[r2SCAN+rVV10//rev-vdW-DF2] reaction Ni(Me-amd)2(g) → Ni(s) + 1/2 C2H4(g) + 4 HCN(g) + 3 CH4(g), Me-amd: N,N'-dimethylacetamidinate (remark: this method missed its lab check, putting depositions too far uphill): electronic contribution to the reaction energy = 3.96 eV, ΔrG at 200 °C, pi = 1 bar for every gas = -1.21 eV, ΔrG at 300 °C, pi = 1 bar for every gas = -2.16 eV, ΔrG at 400 °C, pi = 1 bar for every gas = -3.10 eV
[optB88-vdW//rev-vdW-DF2] W(CO)6(g) + 6 O3(g) → W(s) + 6 CO2(g) + 6 O2(g) (remark: this method missed its lab check, putting depositions too far uphill): electronic contribution to the reaction energy = -22.09 eV, ΔrG at 200 °C, pi = 1 bar for every gas = -24.88 eV, ΔrG at 300 °C, pi = 1 bar for every gas = -25.50 eV, ΔrG at 400 °C, pi = 1 bar for every gas = -26.09 eV
[r2SCAN+rVV10//rev-vdW-DF2] the reaction AlH3(N(CH3)3)(g) + 1/2 [NiCl2]2(g) → NiAl(s) + N(CH3)3(g) + 1/2 H2(g) + 2 HCl(g) (remark: this method missed its lab check, putting depositions too far uphill): electronic contribution to the reaction energy = -1.82 eV, ΔrG at 200 °C, pi = 1 bar for every gas = -2.89 eV, ΔrG at 300 °C, pi = 1 bar for every gas = -3.10 eV, ΔrG at 400 °C, pi = 1 bar for every gas = -3.32 eV
[rev-vdW-DF2] the reaction RhCp(CO)2(g) + 25/4 O2(g) → Rh(s) + 5 CO2(g) + 2 CO(g) + 5/2 H2O(g) (remark: this method missed its lab check, putting depositions too far uphill): electronic contribution to the reaction energy = -25.05 eV, ΔrG at 200 °C, pi = 1 bar for every gas = -26.28 eV, ΔrG at 300 °C, pi = 1 bar for every gas = -26.56 eV, ΔrG at 400 °C, pi = 1 bar for every gas = -26.83 eV
[r2SCAN+rVV10//rev-vdW-DF2] the reaction Mo((CH3)3CN)2(N(CH3)2)2(g) + 8 O3(g) → Mo(s) + 12 CO2(g) + 15 H2(g) + 2 N2(g) (remark: this method missed its lab check, putting depositions too far uphill): electronic contribution to the reaction energy = -54.18 eV, ΔrG at 200 °C, pi = 1 bar for every gas = -68.81 eV, ΔrG at 300 °C, pi = 1 bar for every gas = -71.31 eV, ΔrG at 400 °C, pi = 1 bar for every gas = -73.82 eV
[rev-vdW-DF2] Ni(PF3)4/SiHCl3 process 2 Ni(PF3)4 (gas) + 4 SiHCl3 (gas) -> Ni2Si (solid) + 3 SiCl4 (gas) + 8 PF3 (gas) + 2 H2 (gas) (remark: this method missed its lab check, putting depositions too far uphill): electronic contribution to the reaction energy = 2.20 eV, ΔrG at 200 °C, pi = 1 bar for every gas = -3.23 eV, ΔrG at 300 °C, pi = 1 bar for every gas = -4.24 eV, ΔrG at 400 °C, pi = 1 bar for every gas = -5.22 eV
[rev-vdW-DF2] reaction Ru(Me-amd)2(CO)2(g) + 6 AlH3(N(CH3)3)(g) → RuAl6(s) + 6 N(CH3)3(g) + 4 HCN(g) + 2 CO(g) + 8 H2(g) + 4 CH4(g), Me-amd: N,N'-dimethylacetamidinate (remark: this method missed its lab check, putting depositions too far uphill): electronic contribution to the reaction energy = 3.10 eV, ΔrG at 200 °C, pi = 1 bar for every gas = -8.55 eV, ΔrG at 300 °C, pi = 1 bar for every gas = -10.77 eV, ΔrG at 400 °C, pi = 1 bar for every gas = -12.99 eV
[RPBE//rev-vdW-DF2] the reaction 1/2 [Cu(Me-amd)]2(g) + 1/4 O2(g) → Cu(s) + 2/3 HMe-amd(g) + 1/3 CH3NC(CH3)NCO(g) + 1/6 H2O(g), HMe-amd: N,N'-dimethylacetamidine, Me-amd: N,N'-dimethylacetamidinate (remark: this method missed its lab check, putting depositions too far uphill): electronic contribution to the reaction energy = -1.25 eV, ΔrG at 200 °C, pi = 1 bar for every gas = -1.67 eV, ΔrG at 300 °C, pi = 1 bar for every gas = -1.75 eV, ΔrG at 400 °C, pi = 1 bar for every gas = -1.84 eV
[RPBE//rev-vdW-DF2] reaction TiCpCl3(g) + 7 SiH3Cl(g) → TiSi2(s) + 5 SiCl2(g) + 5/2 C2H2(g) + 21/2 H2(g) (remark: this method missed its lab check, putting depositions too far uphill): electronic contribution to the reaction energy = 12.04 eV, ΔrG at 200 °C, pi = 1 bar for every gas = 4.97 eV, ΔrG at 300 °C, pi = 1 bar for every gas = 3.67 eV, ΔrG at 400 °C, pi = 1 bar for every gas = 2.36 eV
[rev-vdW-DF2] reaction Pt(CH2CHCH2)2(g) + SiH3N(CH3)2(g) → PtSi(s) + 2 CH3CHCH2(g) + CH3NCH2(g) + H2(g) (remark: this method missed its lab check, putting depositions too far uphill): electronic contribution to the reaction energy = -1.95 eV, ΔrG at 200 °C, pi = 1 bar for every gas = -3.46 eV, ΔrG at 300 °C, pi = 1 bar for every gas = -3.76 eV, ΔrG at 400 °C, pi = 1 bar for every gas = -4.05 eV
[RPBE//rev-vdW-DF2] the reaction 2 Co(acac)3(g) + 9 Al(CH3)3(g) → Co2Al9(s) + 9/2 CH3CHCH2(g) + 15/2 C2H4(g) + 12 CO(g) + 33/2 CH4(g), acac: acetylacetonate (remark: this method missed its lab check, putting depositions too far uphill): electronic contribution to the reaction energy = 3.83 eV, ΔrG at 200 °C, pi = 1 bar for every gas = -15.91 eV, ΔrG at 300 °C, pi = 1 bar for every gas = -19.71 eV, ΔrG at 400 °C, pi = 1 bar for every gas = -23.44 eV
[optB88-vdW//rev-vdW-DF2] reaction Zr(CH3O)(MeCp)2(CH3)(g) + 25/6 AlH3(N(CH3)3)(g) → ZrAl3(s) + 7/6 Al(MeCp)(g) + cyclo[C(CH2)CHCHCHCH](g) + 25/6 N(CH3)3(g) + CO(g) + 55/6 H2(g) (remark: this method missed its lab check, putting depositions too far uphill): electronic contribution to the reaction energy = 6.72 eV, ΔrG at 200 °C, pi = 1 bar for every gas = -1.09 eV, ΔrG at 300 °C, pi = 1 bar for every gas = -2.51 eV, ΔrG at 400 °C, pi = 1 bar for every gas = -3.94 eV